Computed values

CH3C(CH3)CH3* → CH3C(CH2)CH3* + H* on Ru(10-15) by rev-vdW-DF2 → transition-state C–H bond length for the bond being broken 1.46 Å, magnitude of the TS imaginary frequency with the slab atoms held fixed 646 1/cm, net QTAIM charge on the adsorbate in the transition state -0.13 e, ZPE correction to the forward barrier -0.09 eV